zincblende SiGe [F-43m, cubic], Si-site Y, chemically ordered alloy, total spin moment of 1 μ_B in the 0 charge state and 0 μ_B in the -1 charge state by r2SCAN => mass-weighted displacement ΔQ between the charge states (0/-1) 5.35 amu^½ Å, largest displacement of an atom between the charge states (0/-1) 0.38 Å
diamond cubic Si [Fd-3m], Sn on Si's site next to interstitial H, net spin 1 μB at charge 0 and 0 μB at charge -1 by DD-r²SCAN (remark: one charge is never the lowest (negative U)) => mass-weighted displacement ΔQ between the charge states (0/-1) 1.58 amu^½ Å, largest displacement of an atom between the charge states (0/-1) 0.12 Å
monoclinic gallia, Ga-site Tc, on Ga bonded to 6 O at 2.00 Å on average, magnetization 3 μB per cell at charge +1 and 2 μB per cell at charge 0 by HSE06 => mass-weighted displacement ΔQ between the charge states (+1/0) 1.33 amu^½ Å, largest displacement of an atom between the charge states (+1/0) 0.10 Å
monoclinic hafnium dioxide [P2<sub>1</sub>/c, monoclinic], Hf-site Fe, total magnetic moment 5 μB for q = -1 and 4 μB for q = -2 by r2SCAN => mass-weighted displacement ΔQ between the charge states (-1/-2) 1.46 amu^½ Å, largest displacement of an atom between the charge states (-1/-2) 0.14 Å
zincblende indium(III) phosphide, In vacancy defect, total magnetic moment 2 μB for q = -1 and 1 μB for q = -2 by DD-r²SCAN (remark: the same atoms are lower as another defect; the spin is unsure) => mass-weighted displacement ΔQ between the charge states (-1/-2) 4.58 amu^½ Å, largest displacement of an atom between the charge states (-1/-2) 0.41 Å
IGZO [P2/m, monoclinic], O-site N, no cation disorder, O site with first shell of 2 Ga + 2 Zn at mean distance 2.03 Å, net spin moment 1 μB in charge state 0 and 0 μB in charge state -1 by HSE06 => mass-weighted displacement ΔQ between the charge states (0/-1) 3.44 amu^½ Å, largest displacement of an atom between the charge states (0/-1) 0.22 Å
4H-silicon carbide, Si vacancy defect paired with C-site O, on a hexagonal C lattice site and a quasi-cubic Si lattice site, total spin moment 2 μB in the 0 charge state and 1 μB in the -1 charge state by r2SCAN => mass-weighted displacement ΔQ between the charge states (0/-1) 0.67 amu^½ Å, largest displacement of an atom between the charge states (0/-1) 0.05 Å
alpha-quartz silicon dioxide, Si-site vanadium, total magnetic moment 0 μB for q = +1 and 1 μB for q = 0 by r2SCAN => mass-weighted displacement ΔQ between the charge states (+1/0) 1.75 amu^½ Å, largest displacement of an atom between the charge states (+1/0) 0.18 Å
sapphire (aluminium oxide), Al-site Os, total magnetic moment 2 μB for q = +1 and 1 μB for q = 0 by r2SCAN => mass-weighted displacement ΔQ between the charge states (+1/0) 0.96 amu^½ Å, largest displacement of an atom between the charge states (+1/0) 0.09 Å
wurtzite gallium(III) nitride [P6<sub>3</sub>mc, hexagonal], N self-interstitial, total magnetic moment 1 μB for q = 0 and 0 μB for q = -1 by HISS => mass-weighted displacement ΔQ between the charge states (0/-1) 1.60 amu^½ Å, largest displacement of an atom between the charge states (0/-1) 0.13 Å
germanium-I, Rh on a lattice site, total magnetic moment 1 μB for q = 0 and 0 μB for q = -1 by HSE06 => mass-weighted displacement ΔQ between the charge states (0/-1) 3.73 amu^½ Å, largest displacement of an atom between the charge states (0/-1) 0.17 Å
β-silicon nitride [P6<sub>3</sub>/m, hexagonal], Si-site Os, spin-polarized, total moment 2 μB at charge state -4 and 1 μB at charge state -5, not the lowest-energy structure but a metastable one at charge state -5 by HSE06 (remark: one charge is never the lowest (negative U); the spin is unsure; an unsure charge correction) => mass-weighted displacement ΔQ between the charge states (-4/-5) 3.62 amu^½ Å, largest displacement of an atom between the charge states (-4/-5) 0.48 Å